Simulation summary

BaFe2TiO6 (R3) by DFT (PBEsol) -> heat of formation -2.13 eV atom⁻¹
W3MoO12 (P4/mmm) by PET-OMat-S (machine-learned potential) -> average volume per atom 14.2 A^3/atom